With r2SCAN ΔSCF, we obtain for an In atom (with a share of the trapped electrons; neighbours O at 2.06, 2.12, 2.12 and 2.42 Å; nearest metal In at 3.03 Å; 1.76 Å from the defect) at an O vacancy (charge 0; the missing O was bonded to 3 In; nearest metals In at 1.8 Å, In at 2.0 Å, In at 2.0 Å, Ga at 3.2 Å and In at 3.6 Å) in a-In-Ga-O (cation ratio In:Ga = 1:1) (remark: not checked against measurements; a learned potential made the glass) an In 3d chemical shift in binding energy, referenced to the average of all In sites in the defect-free film of -0.30 eV. With DD-r2SCAN, we obtain for Ru_C in cubic diamond (C) (total magnetic moment 1 μB for q = +1 and 0 μB for q = 0) (remark: such values missed their lab check) a reorganisation energy λ for q = +1, starting at the q = 0 equilibrium geometry of 0.05 eV, a Huang–Rhys factor for lattice relaxation after the charge-state change 0 → +1, evaluated in charge state +1 of 0.55, a 1D effective phonon energy ħΩ, charge +1, +1/0 CCD of 97 meV, a reorganisation energy λ for q = 0, starting at the q = +1 equilibrium geometry of 0.06 eV, a Huang–Rhys factor for lattice relaxation after the charge-state change +1 → 0, evaluated in charge state 0 of 0.59 and a 1D effective phonon energy ħΩ, charge 0, +1/0 CCD of 104 meV. Calculations on an isolated pair of neutral Li and Ni atoms (lowest electronic state found, relative to the separate atoms) with scalar-relativistic PBE0 (remark: not checked against measurements) yield an interatomic potential at 1.3 Å of 3.147 eV, an interatomic potential at 1.4 Å of 1.713 eV, an interatomic potential at 1.5 Å of 0.634 eV, an interatomic potential at 1.6 Å of -0.144 eV and an interatomic potential at 1.8 Å of -1.101 eV. Calculations on the etch step *Hf + *OH + HF(g) → *Hf-F + H2O(g) (HF turning OH into H2O; once the site has reacted with 1 HF) on bare monoclinic HfO2(-111) (1.31 nm² cell) with rev-vdW-DF2//r2SCAN+rVV10 (remark: not checked against measurements) yield an adsorption energy before reaction (negative if bound) of -0.67 eV, a reaction energy from the separated reactants to the separated products of -0.30 eV, an energy of the adsorbed product state with respect to the separated reactants of -1.01 eV and a product desorption energy of 0.71 eV.